hexagonal AlB2 (aluminum boride) [P6/mmm]
functional: r2SCAN meta-GGA
smallest principal value of ħω_p: 8.44 eV
Ep,mid/Ep,max of the three principal plasma energies: 0.80
α_sol (flat surface): 23 %
visible light transmittance of a film 10 nm thick: 59 %
plasmonic figure of merit −ε′/ε″ at 633 nm: 2.96
reflectance at 633 nm: 75 %

orthorhombic Sc2ZrN3 (scandium zirconium nitride) [Immm], wavelength: 633, thickness: 10
functional: DFT (PBEsol)
smallest principal value of ħω_p: 5.52 eV
Ep,mid/Ep,max of the three principal plasma energies: 0.99
energy width ΔE of the transparent range above the lowest plasmon resonance: 0.36 eV
reflectance at 633 nm: 3 %
plasmonic figure of merit −ε′/ε″ at 633 nm: 0.00
color coordinate L*: 43

tetragonal Ba4SnSb (barium tin antimonide) [I41/amd]
functional: r2SCAN meta-GGA
smallest principal value of ħω_p: 1.82 eV
Ep,mid/Ep,max of the three principal plasma energies: 1
α_sol (flat surface): 68 %
visible light transmittance of a film 10 nm thick: 43 %
plasmonic figure of merit −ε′/ε″ at 633 nm: 0.00
reflectance at 633 nm: 33 %

tetragonal intermetallic Sr3Hg2 [P4/mbm], wavelength: 555, thickness: 10
functional: DFT (PBEsol)
smallest principal value of ħω_p: 2.45 eV
Ep,mid/Ep,max of the three principal plasma energies: 0.79
energy width ΔE of the transparent range above the lowest plasmon resonance: 0.00 eV
reflectance at 555 nm: 70 %
plasmonic figure of merit −ε′/ε″ at 555 nm: 1.29
color coordinate L*: 88

SmAu2Si2 [I4/mmm], wavelength: 450, thickness: 10
functional: r2SCAN meta-GGA
smallest principal value of ħω_p: 5.13 eV
Ep,mid/Ep,max of the three principal plasma energies: 0.99
reflectance at 450 nm: 50 %
plasmonic figure of merit −ε′/ε″ at 450 nm: 0.00
color coordinate L*: 76
a* (+ red, − green): 0.00

tetragonal Cr5B3 (chromium boride) [I4/mcm], wavelength: 430, thickness: 10
functional: r2SCAN meta-GGA
smallest principal value of ħω_p: 4.40 eV
Ep,mid/Ep,max of the three principal plasma energies: 0.90
reflectance at 430 nm: 53 %
plasmonic figure of merit −ε′/ε″ at 430 nm: 0.00
color coordinate L*: 77
a* (+ red, − green): 1

triclinic Zr7N8 (zirconium nitride) [P-1]
functional: r2SCAN meta-GGA
smallest principal value of ħω_p: 3.67 eV
Ep,mid/Ep,max of the three principal plasma energies: 0.86
α_sol (flat surface): 43 %
visible light transmittance of a film 10 nm thick: 73 %
plasmonic figure of merit −ε′/ε″ at 633 nm: 1.22
reflectance at 633 nm: 63 %

tetragonal intermetallic CaScBi [P4/nmm], wavelength: 633, thickness: 10
functional: r2SCAN meta-GGA
smallest principal value of ħω_p: 0.16 eV
Ep,mid/Ep,max of the three principal plasma energies: 1
reflectance at 633 nm: 36 %
plasmonic figure of merit −ε′/ε″ at 633 nm: 0.00
color coordinate L*: 64
a* (+ red, − green): 5

tetragonal LiY3Te4 (lithium yttrium telluride) [I4/mmm]
functional: r²SCAN+rVV10
smallest principal value of ħω_p: 2.72 eV
Ep,mid/Ep,max of the three principal plasma energies: 1
α_sol (flat surface): 62 %
visible light transmittance of a film 10 nm thick: 80 %
plasmonic figure of merit −ε′/ε″ at 633 nm: 0.00
reflectance at 633 nm: 12 %

Sr3Os2O9 [R-3m]
functional: r2SCAN meta-GGA
smallest principal value of ħω_p: 0.41 eV
Ep,mid/Ep,max of the three principal plasma energies: 1
α_sol (flat surface): 70 %
visible light transmittance of a film 10 nm thick: 89 %
plasmonic figure of merit −ε′/ε″ at 633 nm: 0.00
reflectance at 633 nm: 4 %

monoclinic InZr2S4 (indium zirconium sulfide) [P2/m]
functional: r2SCAN meta-GGA
smallest principal value of ħω_p: 1.44 eV
Ep,mid/Ep,max of the three principal plasma energies: 0.86
α_sol (flat surface): 70 %
visible light transmittance of a film 10 nm thick: 59 %
plasmonic figure of merit −ε′/ε″ at 633 nm: 0.00
reflectance at 633 nm: 24 %

HfTaNi6 [P-6m2], wavelength: 1240, thickness: 10
functional: r2SCAN meta-GGA
smallest principal value of ħω_p: 2.57 eV
Ep,mid/Ep,max of the three principal plasma energies: 0.65
reflectance at 1240 nm: 53 %
plasmonic figure of merit −ε′/ε″ at 1240 nm: 0.00
color coordinate L*: 81
a* (+ red, − green): -1

rhombohedral Y2SbTe [R-3m]
functional: r2SCAN meta-GGA
smallest principal value of ħω_p: 4.20 eV
Ep,mid/Ep,max of the three principal plasma energies: 1
α_sol (flat surface): 59 %
visible light transmittance of a film 10 nm thick: 53 %
plasmonic figure of merit −ε′/ε″ at 800 nm: 0.00
reflectance at 800 nm: 14 %